DFT results

Mo3Co (Pm-3n) by DFT-PBEsol => E_f 0.05 eV/atom
VPt2Al (Fm-3m) by RPA@PBEsol (remark: doubtful: it includes the strain energy of another functional's geometry) => E_f -0.66 eV/atom